L12 LaTl3 (space group Pm-3m), r2SCAN structure by r2SCAN with spin–orbit coupling + Boltzmann transport with a constant mean free path (remark: the same calculation in r2SCAN missed its lab check; the mean Hall coefficient's sign depends on the scattering that is assumed) → ordinary low-field Hall coefficient R$_{H}$ at 295 K (negative for electrons) 2.54 ×10⁻¹⁰ m³/C
ζ′-Au$_{5}$Sn, r2SCAN-relaxed structure by HSE06 + Boltzmann transport with a constant relaxation time (remark: the same calculation in r2SCAN missed its lab check on Hall coefficients for a constant mean free path; the mean Hall coefficient's sign depends on the scattering that is assumed) → low-field Hall coefficient R$_{0}$ for H ∥ a at T = 295 K -0.728 ×10⁻¹⁰ m³/C, ordinary Hall coefficient R$_{0}$ in the low-field limit (T = 295 K, H ∥ c, negative for electrons) 0.782 ×10⁻¹⁰ m³/C, orientationally averaged weak-field ordinary Hall coefficient at 295 K -0.225 ×10⁻¹⁰ m³/C
Sc5Sn3 (space group P63/mcm), r2SCAN structure by PBEsol + Boltzmann transport with a constant relaxation time (remark: the same calculation in r2SCAN missed its lab check on Hall coefficients for a constant mean free path; a component's sign depends on the scattering that is assumed) → low-field Hall coefficient R$_{0}$ for H ∥ a at T = 295 K -13.0 ×10⁻¹⁰ m³/C, ordinary Hall coefficient R$_{0}$ in the low-field limit (T = 295 K, H ∥ c, negative for electrons) 1.05 ×10⁻¹⁰ m³/C, orientationally averaged weak-field ordinary Hall coefficient at 295 K -8.31 ×10⁻¹⁰ m³/C
CsCl-type YTl (space group Pm-3m), r2SCAN structure by HSE06 + Boltzmann transport with a constant relaxation time (remark: the same calculation in r2SCAN missed its lab check on Hall coefficients for a constant mean free path) → ordinary low-field Hall coefficient R$_{H}$ at 295 K (negative for electrons) -6.96 ×10⁻¹⁰ m³/C